First-principles data

[HSE06 on r2SCAN+rVV10 geometries] ML NbOCl2 (structure type: NbOI2), +4% uniaxial strain along the halogen-bridged axis, other axis clamped, relaxed from a polar start (remark: not checked against measurements): in-plane 2D electric polarization = 131 pC/m, effective charge from the dipole moment per metal atom divided by its polar displacement = 9.6 e
[HSE06 on r2SCAN+rVV10 geometries] SnGeSSe monolayer of the SnS structure type whose top side carries Ge and S and whose bottom side carries Sn and Se, relaxed from a polar start (remark: not checked against measurements): in-plane 2D electric polarization = 450 pC/m, electric potential of the vacuum above relative to the vacuum below = -0.404 V, effective charge from the dipole moment per metal atom divided by its polar displacement = 4.1 e
[HSE06 on r2SCAN+rVV10 geometries] 2D SiGeSe2 (SnS prototype), top Si+Se, bottom Ge+Se, relaxed from a polar start (remark: not checked against measurements; another form is lower than the polar one): in-plane 2D electric polarization = 555 pC/m, electric potential of the vacuum above relative to the vacuum below = -0.526 V, effective charge from the dipole moment per metal atom divided by its polar displacement = 4.4 e